ordered Al0.25In0.75N (#215); GFN1-xTB (tight binding); bulk modulus B_0 80 GPa
TaWS2Se2 (P3m1), neutral Ta vacancy, 24-atom cell; DFT (r2SCAN); D(E) averaged from about 0.4 eV below to about 0.4 eV above E_F 0.246 states/eV per atom
silicon-II, antimony at a substitutional site (SbSi), substituted fraction x = 1/48; DFT (PBE); D(E) averaged from about 0.4 eV below to about 0.4 eV above E_F 0.374 states/eV per atom
alpha-iron; DFT (PBEsol); net magnetization 2.1 Bohr magnetons per atom [experiment: saturation moment per atom = 2.22 μB (bulk)]
beta-mercury sulfide (#216), (110) surface plane, thickness t = 8.3 Å; PBEsol+D3(BJ); valence band maximum below the vacuum level 5.7 eV [experiment: HgS (phase not stated): ionisation energy = 5.9 eV (photoelectric threshold)]
GeO2 (P43212), (100) surface, 5.0 Å film; hybrid DFT (HSE06); calculated minimum vertical band gap 5.377 eV [experiment: bulk GeO2 (rutile, P42/mnm): band gap = 4.68 eV]
BeZnO2 (#122), (110) surface plane, thickness t = 9.1 Å; DFT (PBE); valence band maximum below the vacuum level 6.3 eV
η-AuSn4 (#68), (001) surface plane, thickness t = 9.8 Å; DFT (PBEsol); D(E) averaged from about 0.2 eV below to about 0.2 eV above E_F 0.451 states/eV per atom